Computed values

Task: estimate the GFN1-xTB (tight binding) result for ordered ZrSe₀.₅S₀.₅ (space group #7).
Answer: B0 60 GPa

Q: What does PET-OMAD-S (machine-learned potential) give for Ca₂Ir₂Ga (space group #71)?
A: The B0 is 98 GPa.

Q: What does PBEsol give for Pd₂Ni₃ (space group #166)?
A: The B0 is 213 GPa.

Task: estimate the PBEsol result for Sc₃Rh₂Ag (space group #123).
Answer: B0 121 GPa

Q: What does MACE-MPA-0 (machine-learned potential) give for Bi₅Sb₇ (space group #8)?
A: The B0 is 33 GPa.

Q: What does PBEsol give for Pt₂NiAg (space group #166)?
A: The B0 is 218 GPa.

Task: estimate the PBEsol result for Pt₅Zn₄Ga (space group #123).
Answer: B0 203 GPa

Task: estimate the PET-MAD-S 1.6 (machine-learned potential) result for RhCu₃Ga₃ (space group #176).
Answer: B0 124 GPa